{"compound": "free-standing (101) slab of polar orthorhombic (Pca21) HfO2 with 8 cation layers", "system": "polar axis c, with 1 × (O²⁻ added on the positive face and O²⁻ taken off on the negative face) per 36 Å² cell", "method": "LDA on r2SCAN+rVV10 geometries", "remark": "not checked against measurements; includes the effect of the field from its faces' net charge", "slab energy in excess of the bulk crystal divided by the total area of both surfaces [J m-2]": 2.100, "relative energy ΔE referenced to monoclinic P21/c bulk [meV per cation]": 645.0, "E(film with charges on its faces) − E(bare film), per charge pair [eV]": -0.480}
{"compound": "organosilicate glass (SiCOH) with two methyl groups to three Si (modelled as Si27C18O45H54)", "system": "reaction Si-CH3 + H2 → Si-H + CH4 of one molecule with one Si-CH3 bond, at one 1.84 Å bond picked for a low transition state, with the attacked Si bonded to 3 O and 1 C, and the leaving C to 3 H and 1 Si at angles of 110°, 111° and 112° to the bond", "method": "rev-vdW-DF2 on r2SCAN+rVV10 geometries", "remark": "barely checked against measurements; the glass is a bond-switching model; other bonds change too; probably about 0.2 eV too low, to judge by coupled cluster on molecules", "saddle-point energy (isolated molecule + pristine glass taken as zero) [eV]": 2.88, "ΔE‡ relative to the molecule's lowest minimum beside the bond [eV]": 2.99}